monoclinic P21/c Hf0.5Zr0.5O2 with 6.25% Y substitution on the cation sublattice and, on the O sublattice, 1.56% charge-compensating plus 3.12% uncompensated vacancies, unstressed, disorder represented by a single Hf15Zr15Y2O61 quasirandom cell by r2SCAN+rVV10 (remark: an electronic state is unsure) => O effective coordination number 3.4, average bond length lav of O 2.135 angstrom
antipolar orthorhombic (Pbca) Hf0.5Zr0.5O2 with Ca on 3.12% of the cation sites and compensating vacancies on 1.56% of the O sites, clamped to the polar phase's (111) plane at -1% biaxial strain, in its own lowest orientation, one quasi-random Zr16Hf15CaO63 cell by r2SCAN+rVV10 => O effective coordination number 3.4, average bond length lav of O 2.134 angstrom
Sc-doped m-Hf0.5Zr0.5O2 (P21/c), 6.25 cat% Sc, with 1.56% compensating O vacancies, epitaxially strained to the (001) plane of the polar phase at +2% biaxial strain, in its own lowest-energy orientation, single Hf15Zr15Sc2O63 SQS by r2SCAN+rVV10 => O effective coordination number 3.4, average bond length lav of O 2.131 angstrom
Yb-doped m-Hf0.5Zr0.5O2 (P21/c), 18.8 cat% Yb, with 4.69% compensating O vacancies, unstressed, disorder represented by a single Hf13Zr13Yb6O61 quasirandom cell by r2SCAN+rVV10 (remark: the monoclinic phase is strongly distorted) => O effective coordination number 3.4, average bond length lav of O 2.141 angstrom
Mg-doped polar orthorhombic Hf0.5Zr0.5O2 (Pca2₁) with Mg on 9.38% of cation sites and charge-compensating vacancies on 4.69% of O sites, unstressed, disorder represented by a single Zr15Hf14Mg3O61 quasirandom cell by r2SCAN+rVV10 => O effective coordination number 3.4, average bond length lav of O 2.125 angstrom
ZrO2:Y,Gd (antipolar Pbca, Y = 6.25% of cations, Gd = 6.25% of cations, compensating V_O = 3.12% of O sites), unstressed, disorder represented by a single Zr28Y2Gd2O62 quasirandom cell by r2SCAN+rVV10 => O effective coordination number 3.4, average bond length lav of O 2.154 angstrom
rock salt ZnO with Li on 25% of the cation sites and Sc on 25% of the cation sites, stress-free, one quasi-random Zn24Li12Sc12O48 cell by r2SCAN+rVV10 => O effective coordination number 5.8, average bond length lav of O 2.130 angstrom
polar orthorhombic (Pca21) ZrO2 with Y on 6.25% of the cation sites, Ge on 3.12% of the cation sites and compensating vacancies on 1.56% of the O sites, stress-free, one quasi-random Zr29Y2GeO63 cell by r2SCAN+rVV10 => O effective coordination number 3.2, average bond length lav of O 2.125 angstrom
orthorhombic antipolar ZrO2 (space group No. 61, Pbca) containing aluminum on 9.38% and vanadium on 9.38% of its cation sites, unstressed, disorder represented by a single Zr26Al3V3O64 quasirandom cell by r2SCAN+rVV10 => O effective coordination number 3.0, average bond length lav of O 2.066 angstrom
Hf0.5Zr0.5O2 in the tetragonal P42/nmc structure with Er replacing 6.25% of the cations, charge-balanced by vacancies on 1.56% of the O sites, epitaxially strained to the (111) plane of the polar phase at +2% biaxial strain, in its own lowest-energy orientation, single Hf15Zr15Er2O63 SQS by r2SCAN+rVV10 (remark: the tetragonal cell is distorted, and is tetragonal only on average) => O effective coordination number 3.3, average bond length lav of O 2.146 angstrom
monoclinic (P21/c) Hf0.5Zr0.5O2 with Mg on 3.12% of the cation sites and compensating vacancies on 1.56% of the O sites, stress-free, one quasi-random Zr16Hf15MgO63 cell by r2SCAN+rVV10 => O effective coordination number 3.4, average bond length lav of O 2.131 angstrom
Pca2₁ Hf0.5Zr0.5O2 with 12.5% C on the cation sites, unstressed, disorder represented by a single Hf14Zr14C4O64 quasirandom cell by r2SCAN+rVV10 => O effective coordination number 2.8, average bond length lav of O 1.957 angstrom
tetragonal ZrO2 (P42/nmc) whose cation sites are 6.25% Ga and 6.25% Sc and whose O sites are 3.12% vacant for charge compensation, unstressed, disorder represented by a single Zr28Ga2Sc2O62 quasirandom cell by r2SCAN+rVV10 => O effective coordination number 3.4, average bond length lav of O 2.140 angstrom
monoclinic (P21/c) Hf0.5Zr0.5O2 with Sr on 3.12% of the cation sites and compensating vacancies on 1.56% of the O sites, clamped to the polar phase's (001) plane at -3% biaxial strain, in its own lowest orientation, one quasi-random Zr16Hf15SrO63 cell by r2SCAN+rVV10 => O effective coordination number 3.3, average bond length lav of O 2.106 angstrom
Hf0.5Zr0.5O2, tetragonal, S.G. P42/nmc, 12.5% of cation sites occupied by Ce, epitaxially strained to the (001) plane of the polar phase at 0% biaxial strain, in its own lowest-energy orientation, single Hf14Zr14Ce4O64 SQS by r2SCAN+rVV10 => O effective coordination number 3.2, average bond length lav of O 2.161 angstrom
cation-codoped polar orthorhombic HfO2 containing In (12.5% of cation sites) and Ta (12.5% of cation sites), unstressed, disorder represented by a single Hf24In4Ta4O64 quasirandom cell by r2SCAN+rVV10 => O effective coordination number 3.3, average bond length lav of O 2.120 angstrom